Computed values

Bi3SbS6 (space group P21/m) by HSE → formation energy from the elements -0.3 eV atom⁻¹
O10Sn2Ti3 (space group Cmm2) by an optimally tuned hybrid (PBE-based, with a spin-orbit correction) → theoretical energy difference ΔEg between the smallest direct and fundamental band gaps using the optimally tuned (OT) hybrid 0.00 eV
AgBO4Zn2 (space group I-42m) by DD-RSH-CAM with spin-orbit coupling → theoretical Eg 3.3 eV
O32Ti7Zn16Zr (space group C2) by r²SCANh → formation energy from the elements -2.4 eV atom⁻¹
AlCY (space group Cmcm), (110) surface plane by r²SCAN → surface formation energy 1.4 J/m²
N2Ti3V (space group Cmcm) by HSE → theoretical Eg 0.0 eV
Ge23LiN24V72 (space group Fmm2) by r²SCAN → formation energy from the elements -0.8 eV atom⁻¹
monoclinic O3Y2 (space group C2/m) by HSE → theoretical Eg 5.6 eV; vs lab value: O3Y2 (Ia-3): band gap 5.5 eV
STaTe (space group P21/m) by r²SCAN+rVV10 → K0 41 GPa
CaS4Sr3 (space group Cmmm) by r²SCAN → ρ_calc 3.38 g/cm³, decomposition energy (negative if stable) 14 meV/atom, E_coh per atom 4.86 eV atom⁻¹
BCr2 (space group I4/mcm), (211) surface plane by the study of adsorption in HSE06 (starting from r²SCAN's structures) → HSE06 ΔE_ads(H) -1.19 eV, HSE06 ΔE_ads(N) -2.15 eV, E_ads(H) − E_ads(N) (HSE06) 0.96 eV
Ta2Cr2C3 (space group C2/m), (31-1) surface by r²SCAN → r2SCAN E_ads(H2O, molecular) -0.86 eV